We ran DFT (PBE) on NbW$_{3}$ (Fm-3m) and found that its theoretical density is 16.23 g cm⁻³, its mean nearest-neighbour distance is 2.777 Å, its lattice parameter a is 6.412 Å, its mean separation ⟨d⟩ between niobium and its 8 closest neighbors is 2.777 Å and its mean separation ⟨d⟩ between tungsten and its 8 closest neighbors is 2.777 Å.
We ran DFT (PBEsol) on Al$_{2}$Ga$_{3}$InN$_{6}$ (P31m) and found that its theoretical density is 5.495 g cm⁻³, its mean nearest-neighbour distance is 1.931 Å, its lattice parameter a is 5.569 Å, its unit-cell parameter c is 5.198 Å and its mean separation ⟨d⟩ between nitrogen and its 4 closest neighbors is 1.967 Å.
We ran DFT (PBEsol) on Ga$_{2}$In$_{3}$N$_{6}$Sc (Cm) and found that its theoretical density is 6.119 g cm⁻³, its mean nearest-neighbour distance is 2.017 Å, its lattice parameter a is 12.49 Å, its lattice constant b is 3.403 Å, its unit-cell parameter c is 8.081 Å and its lattice parameter β (conventional cell) is 104.4 degrees.
When IrNiPt$_{6}$Si$_{8}$ (Cm) is calculated with r2SCAN meta-GGA, the theoretical density is 11.71 g cm⁻³, the mean nearest-neighbour distance is 2.386 Å, the lattice parameter a is 11.01 Å, the lattice constant b is 7.131 Å, the unit-cell parameter c is 5.952 Å and the lattice parameter β (conventional cell) is 90.09 degrees.
When Mg3SiGe2N3P3 (P31m) is calculated with DFT (PBEsol), the theoretical density is 3.221 g cm⁻³, the mean nearest-neighbour distance is 1.976 Å, the lattice parameter a is 6.120 Å, the unit-cell parameter c is 6.059 Å, the nearest-neighbor distance averaged over Ge atoms is 1.813 Å and the nearest-neighbor distance averaged over Si atoms is 1.683 Å.
We ran DFT (PBE) on CsO$_{12}$RbW$_{4}$ (F-43m) and found that its theoretical density is 6.710 g cm⁻³, its mean nearest-neighbour distance is 2.095 Å, its lattice parameter a is 10.43 Å, its mean separation ⟨d⟩ between cesium and its 6 closest neighbors is 3.290 Å and its mean separation ⟨d⟩ between rubidium and its 6 closest neighbors is 3.281 Å.
Experiment gives HfO2 (phase not stated) a density of 10.1 g/cm³. When o-HfO$_{2}$ (Pca2$_{1}$) is calculated with DFT (PBEsol), the theoretical density is 10.57 g cm⁻³, the mean nearest-neighbour distance is 2.059 Å, the lattice parameter a is 5.229 Å, the lattice constant b is 5.017 Å, the unit-cell parameter c is 5.042 Å and the mean separation ⟨d⟩ between hafnium and its 7 closest neighbors is 2.142 Å.
When GeS$_{4}$Sc$_{2}$ (I-4m2) is calculated with DFT (PBE), the theoretical density is 3.310 g cm⁻³, the mean nearest-neighbour distance is 2.560 Å, the lattice parameter a is 5.269 Å, the unit-cell parameter c is 10.51 Å and the mean separation ⟨d⟩ between sulfur and its 4 closest neighbors is 2.623 Å.
When As$_{3}$Nb$_{3}$PTa (P1) is calculated with DFT (PBE), the theoretical density is 8.607 g cm⁻³, the mean nearest-neighbour distance is 2.587 Å, the lattice parameter a is 4.865 Å, the lattice constant b is 4.865 Å, the unit-cell parameter c is 6.318 Å and the mean separation ⟨d⟩ between niobium and its 6 closest neighbors is 2.612 Å.
When Al$_{4}$As$_{3}$In$_{2}$P$_{3}$ (P3m1) is calculated with DFT (PBEsol), the theoretical density is 3.904 g cm⁻³, the mean nearest-neighbour distance is 2.446 Å, the lattice parameter a is 4.020 Å, the unit-cell parameter c is 19.92 Å, the mean separation ⟨d⟩ between arsenic and its 4 closest neighbors is 2.507 Å and the mean separation ⟨d⟩ between phosphorus and its 4 closest neighbors is 2.442 Å.
We ran DFT (PBE) on C$_{2}$GeN$_{8}$SiSn$_{2}$ (Pm) and found that its theoretical density is 4.931 g cm⁻³, its mean nearest-neighbour distance is 1.647 Å, its lattice parameter a is 7.768 Å, its lattice constant b is 3.024 Å, its unit-cell parameter c is 7.804 Å and its lattice parameter β (conventional cell) is 119.4 degrees.
When ordered TaBr$_{2.5}$Cl$_{1.5}$ (Cm) is calculated with PBE+D3(BJ), the theoretical density is 5.267 g cm⁻³, the mean nearest-neighbour distance is 2.480 Å, the lattice parameter a is 12.21 Å, the lattice constant b is 6.925 Å, the unit-cell parameter c is 8.612 Å and the lattice parameter β (conventional cell) is 131.3 degrees.
We ran DFT (PBEsol) on RbKPtCl6 (F-43m) and found that its theoretical density is 3.757 g cm⁻³, its mean nearest-neighbour distance is 2.573 Å, its lattice parameter a is 9.800 Å, its mean separation ⟨d⟩ between potassium and its 12 closest neighbors is 3.467 Å and its mean separation ⟨d⟩ between rubidium and its 12 closest neighbors is 3.467 Å.
When CaMg2CdN2I2 (Cmm2) is calculated with DFT (PBEsol), the theoretical density is 4.127 g cm⁻³, the mean nearest-neighbour distance is 2.301 Å, the lattice parameter a is 7.428 Å, the lattice constant b is 7.912 Å, the unit-cell parameter c is 6.612 Å and the mean separation ⟨d⟩ between magnesium and its 2 closest neighbors is 2.069 Å.
We ran DFT (PBEsol) on AlAs$_{6}$Ga$_{4}$In (P3m1) and found that its theoretical density is 5.102 g cm⁻³, its mean nearest-neighbour distance is 2.470 Å, its lattice parameter a is 4.042 Å, its unit-cell parameter c is 20.02 Å, its mean separation ⟨d⟩ between gallium and its 4 closest neighbors is 2.467 Å and its mean separation ⟨d⟩ between aluminum and its 4 closest neighbors is 2.468 Å.
We ran DFT (PBEsol) on ordered Na$_{0.625}$Li$_{0.375}$F (I4/mmm) and found that its theoretical density is 2.729 g cm⁻³, its mean nearest-neighbour distance is 2.185 Å, its lattice parameter a is 6.285 Å, its unit-cell parameter c is 8.864 Å, its mean separation ⟨d⟩ between lithium and its 6 closest neighbors is 2.193 Å and its mean separation ⟨d⟩ between sodium and its 6 closest neighbors is 2.237 Å.